Simulation summary

CH₃NC(CH₃)NCH₂(ads) → CH₃NC(CH₃)NCH(ads) + H(ads) on CoSi₂(110) with mixed Co/Si termination by RPBE//rev-vdW-DF2 (remark: not checked against measurements) → ΔE_rxn (species adsorbed separately) 0.68 eV
(110)-oriented In₀.₅Ga₀.₅As with a clean surface, etch step *InCl2 + Cl2(g) → *InCl2-Cl + Cl (on 1 As and 1 In), where Cl is shared with In (Cl2 splitting its Cl-Cl bond; once the site has reacted with 2 Cl2), 1.46 nm² surface cell by r²SCAN+rVV10 (remark: not checked against measurements; a surface atom is also pulled from its site; the alloy is an ordered stand-in; the reacting atom has left the lattice) → energy change from the separated reactants to the product -1.98 eV
*CH₃CHC → *CH₂CHC + *H over Pt(111) by optB88-vdW//rev-vdW-DF2 (remark: not checked against measurements) → ΔE_rxn (species adsorbed separately) 0.25 eV
the reaction HCOOH* → HCO* + OH* on Rh(111) precovered with 1.9 acac per nm², 1.57 nm² cell, acac: acetylacetonate by rev-vdW-DF2 (remark: not checked against measurements) → ΔE_rxn (species adsorbed separately) -0.07 eV